{"formula": "ZrCl₃⁺ + SiH₃O + 2e⁻ channel in electron ionization of gas-phase ZrCl₃(OSiH₃)", "xc": "B2GP-PLYP-D3(BJ)//ωB97X-D3(BJ)", "remark": "not checked against measurements", "reaction threshold energy from thermochemistry at 0 K [eV]": 13.68}
{"formula": "Ce-doped t-Hf₀.₅Zr₀.₅O₂ (P42/nmc, 6.25% Ce on cation sites)", "case": "zero stress, one Hf₁₅Zr₁₅Ce₂O₆₄ special quasirandom structure (SQS)", "xc": "r²SCAN+rVV10", "remark": "not checked against measurements", "tr(ε_∞)/3": 5.08}
{"formula": "Al(N(CH₃)₂)Br₂(ad) dissociation to Al(N(CH₃)₂)Br(ad) + Br(ad) over Al₃Ti(110) (Al termination)", "xc": "harmonic transition-state theory on optB88-vdW//rev-vdW-DF2", "remark": "the same calculation in rev-vdW-DF2 missed its lab check on barriers", "base-10 logarithm of the forward reaction rate constant in s⁻¹ at 200 °C": 10.9, "base-10 logarithm of the forward reaction rate constant in s⁻¹ at 300 °C": 11.2, "base-10 logarithm of the forward reaction rate constant in s⁻¹ at 400 °C": 11.4, "300 °C reverse rate constant per site at unit coverages, log10(k/s⁻¹)": 12.0, "reactive sticking coefficient at 300 °C (log10)": 0.0}
{"formula": "Ta", "sg": "Im-3m", "case": "Mg on Ta's site", "xc": "RPBE", "remark": "the same calculation in PBEsol missed its lab check", "defect relaxation volume [Å^3]": 1.9, "slope of the defect formation energy versus biaxial strain in the (110) plane (tensile positive) [meV/%]": -21, "strain derivative of the defect formation energy under uniaxial tension along [100] [meV/%]": -5}
{"formula": "(-111) twinning boundary in the β polymorph of Ga₂O₃", "xc": "r2SCAN meta-GGA", "remark": "not checked against measurements", "Griffith work of fracture to the crystal's plain, relaxed surfaces [J m⁻²]": 1.96, "ideal work of cleavage of the bulk crystal on the GB planes [J m⁻²]": 3.08}
{"formula": "diamond cubic silicon", "case": "defect pair of a H interstitial and substitutional Sn, charge +1, atom: Si with 1 H at 1.53 Å and 3 Si at 2.34 Å, 1.5 Å from the defect", "xc": "r²SCAN ΔSCF", "remark": "such values missed their lab check; one k-point can split like atoms by about 0.3 eV; the frozen core may make Si's shifts 10 to 20% too large", "initial-state term of ΔE_B(Si 2p) (defective minus perfect crystal) [eV]": 0.75, "final-state relaxation contribution to the Si 2p BE shift from the perfect-lattice value [eV]": 0.05}
{"formula": "O dangling bond (backed by one Si) near the interface of SiO2 on Si(111)", "case": "4.2 Å from interface 1 on the amorphous SiO₂ side, E_F at the valence-band top of Si, relative to molecular H₂", "xc": "HISS", "remark": "one site in one model; not checked against measurements", "E_f from the H-passivated site, q = -1 [eV]": 3.15}
{"formula": "cubic CoSi₂ (cobalt disilicide)", "sg": "Fm-3m", "case": "vacancy-mediated migration of Au, occupying the Si lattice site, associated with a missing Si atom", "xc": "PBEsol on r²SCAN geometries", "remark": "not checked against measurements; the host rearranges differently round the pair and the lone vacancy", "solute–vacancy binding enthalpy at 0 K (positive when the pair is bound) [eV]": 0.97}
{"formula": "aqueous [MoO2(OH)2(H2O)]", "case": "distorted trigonal bipyramidal, singlet", "xc": "B3LYP-D4/C-PCM with no outer waters", "highest ν_harm [cm-1]": 3829}
{"formula": "H-transfer step from adsorbed CCH₂CHC to the Ru(0001) surface, CCH₂CHC* → CCHCHC* + H*", "xc": "RPBE//rev-vdW-DF2", "remark": "not checked against measurements", "ΔE_r (each adsorbed species calculated separately) [eV]": -0.29}
{"formula": "dissociation of an isolated TaCl₂(NH₂) molecule into TaCl(NH₂) and Cl⁻ upon capture of a free electron", "xc": "CCSD(T)//ωB97X-D3(BJ)", "remark": "not checked against measurements; a ground state's spin is unsure", "reaction threshold energy from thermochemistry at 0 K [eV]": 1.31}
{"formula": "gaseous SnMeBr", "case": "name: bromo(methyl)tin", "xc": "ωB97X-D3(BJ)", "interatomic distance d(Sn-C) [Å]": 2.164, "interatomic distance d(Sn-Br) [Å]": 2.509, "θ(Br–Sn–C) [deg]": 94}
{"formula": "dried a-SiO₂ with strained, exposed Si atoms and 1.4 free OH groups per nm²", "case": "C atom (in C6H16HfN2; bonded to 3 H and C; one of 2 alike) of reacted Hf(NEtMe)4 (split into C6H16HfN2 (on O and Si) and 2 × C3H8N (on Si)), adsorption density 0.69 nm⁻²", "xc": "HSE06 ΔSCF on r²SCAN+rVV10 geometries", "remark": "not checked against measurements; one small patch, and a learned potential made the glass; the surface is metastable, as it has a lower form; other products may be lower", "ΔBE(C 1s) vs. C bonded to 3 H and 1 C in Hf(NEtMe)4(g) [eV]": -0.05}
{"formula": "InGaZnO₄ in a low-density amorphous state at 5.53 g/cm³", "case": "In atom (bonded to 5 O; 3.94 Å from the defect) at an O vacancy holding one H (charge +1; as H on metal; the missing O was bonded to 1 Ga and 2 Zn; nearest metals Ga at 1.7 Å, Zn at 1.8 Å, Zn at 2.4 Å, Zn at 3.3 Å and Zn at 3.4 Å)", "xc": "r2SCAN meta-GGA", "remark": "such values missed their lab check, which had only other elements; a learned potential made the glass", "¹¹⁵In quadrupolar coupling constant C_Q [MHz]": 115, "electric field gradient asymmetry parameter": 0.89}
{"formula": "antipolar orthorhombic (Pbca) ZrO2 with Y on 12.5% of the cation sites and Ta on 12.5% of the cation sites", "case": "stress-free, one quasi-random Zr24Y4Ta4O64 cell", "xc": "DFT-LDA", "remark": "not checked against measurements", "energy referenced to the polar Pca21 structure [meV per formula unit]": -12.3}
{"formula": "amorphous In-Ga-O with In:Ga = 1:5", "case": "Ga atom (neighbours O at 1.81, 1.86 and 1.87 Å; nearest metal Ga at 2.69 Å; 1.21 Å from the defect) at an O vacancy (charge +1; the missing O was bonded to 3 Ga; nearest metals Ga at 1.2 Å, Ga at 1.8 Å, Ga at 3.3 Å, Ga at 3.6 Å and Ga at 3.6 Å)", "xc": "HSE06 on r²SCAN geometries", "remark": "a learned potential made the glass; this form is never the stable one in HSE06", "l = 0 component of the spin population in the atom's PAW augmentation sphere [electrons]": 0.062, "p-projected spin density integrated over the atomic PAW sphere [electrons]": 0.061, "on-site d spin population (PAW sphere) [electrons]": 0.018}
{"formula": "gas-phase dissociative ionization e⁻ + Ta(NMe2)2 → Ta(NMe2)⁺ + NMe2 + 2 e⁻", "xc": "r²SCAN-D4//ωB97X-D3(BJ)", "remark": "not checked against measurements; a ground state's spin is unsure", "reaction threshold energy from thermochemistry at 0 K [eV]": 10.06}
{"formula": "isolated H adatom on Cu(100)", "xc": "r²SCAN+rVV10", "nearest-neighbour distance to Cu at the saddle point for the most facile hop [Å]": 1.64, "perpendicular height at the transition state for the most favourable hop, referenced to the clean surface's highest atom [Å]": 1.10, "Bader charge at the transition state of the lowest-barrier hop [e]": -0.29, "Hirshfeld spin moment (absolute value) of the diffusing adatom at the top of the lowest hopping barrier [μ_B]": 0.00}
{"formula": "amorphous oxide with a metal composition of In:Ga:Zn = 4:1:1", "case": "O atom (bonded to 3 In; 3.26 Å from the defect) at an O vacancy holding one H (charge +1; as H on metal; the missing O was bonded to 3 In and 1 Zn; nearest metals In at 2.0 Å, In at 2.2 Å, Zn at 2.3 Å, In at 2.4 Å and Zn at 3.2 Å)", "xc": "LAK on r²SCAN geometries", "remark": "such values missed their lab check; a learned potential made the glass", "¹⁷O NMR quadrupolar coupling parameter C_Q [MHz]": 5.75}
{"formula": "cubic IrAl", "sg": "Pm-3m", "case": "freestanding 0.64-nm-thick (110)-oriented thin film, 3-atomic-layer slab, ordered O adsorption on the top side at a coverage of 7.9 × 10¹⁴ atoms/cm², conduction along [001] at 300 K", "xc": "PBEsol + non-self-consistent spin-orbit coupling on rescaled r²SCAN geometries", "remark": "not checked against measurements", "ballistic-limit G/W [G₀/nm]": 7.20, "ballistic conductance per unit cross-sectional area [×10¹⁵ S/m²]": 0.880, "specific ballistic conductance (G/A) divided by its bulk value": 2.70, "bulk-normalized conductivity (CRTA, same τ as bulk)": 2.28, "ballistic conductance ratio G/G_clean (same crystallographic direction)": 0.842}
{"formula": "Zn-substituted Al₃Ta(110) (Al-terminated, one Al → Zn, site depth 5.3 Å)", "xc": "r²SCAN+rVV10 on rescaled rev-vdW-DF2 geometries", "remark": "the same calculation in rev-vdW-DF2 missed its lab check on pure metals", "E_sub (Zn replacing Al, solid Zn and Al as references) [eV]": 0.46}
{"formula": "amorphous In-Ga-Zn oxide (In:Ga:Zn = 2:3:1)", "case": "O atom (bonded to 2 In and 1 Ga at 1.96 to 2.09 Å), defect-free, quenched sample 2", "xc": "HSE06 on r²SCAN geometries", "remark": "such values missed their lab check; a learned potential made the glass", "¹⁷O NMR quadrupolar coupling parameter C_Q [MHz]": 5.23}
{"formula": "TiN(111) terminated by a full O overlayer where the next N plane would sit, with one H per three O", "case": "reaction OH* + aniline → NHPh* + H2O, 0.93 nm² surface unit cell, gas-phase pressure of 10 Pa", "xc": "transition-state theory on optB88-vdW//r²SCAN+rVV10", "remark": "r2SCAN+rVV10 missed its lab check on sticking probabilities", "log10 of the net rate per site in s⁻¹ at 150 °C, ignoring competing reactions": -29.9, "log10 of the net rate per site in s⁻¹ at 250 °C, ignoring competing reactions": -24.3, "log10 of the net rate per site in s⁻¹ at 350 °C, ignoring competing reactions": -20.6, "log10 of the net rate per site in s⁻¹ at 450 °C, ignoring competing reactions": -17.8}
{"formula": "hydroxylated α-Al2O3(0001), with 15.3 bridging OH per nm²", "case": "Si atom (in ClHSi; bonded to H and Cl, and to 2 O of the surface) of the adsorbed product of the step O-H* + O-SiHCl2* → (O)2SiHCl* + HCl (earlier: SiHCl3 binds at O-H and loses Cl as HCl), coverage 0.73 per nm²", "xc": "r²SCAN+rVV10", "remark": "the product may have lower forms", "d_Si-H [Å]": 1.47, "d_Si-Cl [Å]": 2.10, "shortest Si–O_surf bond distance [Å]": 1.62, "d_max(Si–O) to the surface [Å]": 1.64, "vertical distance above the highest heavy atom of the adsorbate-free surface [Å]": 1.2}